(1 1 0) CaPtP surface (Pmc21), t_film = 3.8 Å | rev-vdW-DF2 | E_vac − E_CBM: 2.2 eV
(0 1 0) Cs2CdAsH surface (P21/m), t_film = 4.5 Å | HSE06 | specific surface energy: 0.2 J/m^2
AuO (I41/a), N incorporated on the O sublattice (N_O), 1 out of 16 | PBEsol | total magnetic moment per cell: 1 Bohr magnetons | largest on-site spin moment: 0.500 Bohr magnetons
(1 1 0) CaLaAuZn surface (F-43m), t_film = 10.3 Å | HSE06 (remark: doubtful: it includes the strain energy of another functional's geometry) | specific surface energy: 0.8 J/m^2
GaAl5N4P2 (Cm), Si incorporated on the P sublattice (Si_P) (site 2 of 2), 1 out of 8 | AK13 | computed largest gap near EF: 0.266 eV | computed E_LUMO − E_HOMO: 0.266 eV
(10-10) Bi2AsTe surface (R-3m), t_film = 6.5 Å | r2SCAN | specific surface energy: 0.4 J/m^2
RuRh3 (Pm-3m) | HSE06 | N(E) within ~0.4 eV of EF: 0.928 states/eV per atom
Y2Ag2Mg3 (C2/m) | PBEsol | S-wave velocity of the polycrystalline material: 2.319 km s⁻¹ | Debye temperature derived from elastic moduli: 272.6 K
Ta4GaC3 (P63/mmc), N substituting for C (site 1 of 2), 16.7% N | r2SCAN | a: 3.140 Å | cell length c: 23.73 Å | average distance from the dopant site to its 6 nearest neighbors: 2.279 Å | lattice volume change on a per-atom basis: -0.158 %
(11-20) NaCd4P3 surface (R-3m), t_film = 10.8 Å | PBEsol+D3(BJ) | ionization potential: 4.4 eV
europium(II) iodide (P21/c), Cl incorporated on the I sublattice (Cl_I) (4-fold site), 1 out of 16 | r2SCAN | total magnetic moment per cell: 56 Bohr magnetons | largest on-site spin moment: 6.984 Bohr magnetons
Ti3Nb13 (Amm2) | r2SCAN+SOC | N(E) within ~0.4 eV of EF: 1.455 states/eV per atom
HfZrCTe (P63mc) | MS-PBEl | N(E) within ~0.4 eV of EF: 0.256 states/eV per atom
(0 0 1) FePd3Cu surface (Cmcm), t_film = 3.9 Å | GAM (remark: doubtful: it includes the strain energy of another functional's geometry) | specific surface energy: 1.4 J/m^2
TaNbN (P-3m1) | OFR2 (remark: doubtful: it includes the strain energy of another functional's geometry) | E_form: -1.0 eV per atom
Rb2GeAs2 (Ibam), neutral As vacancy defect (Vac_As), pure-element reservoirs, 30-atom supercell | PBEsol | ΔEf: 1.5 eV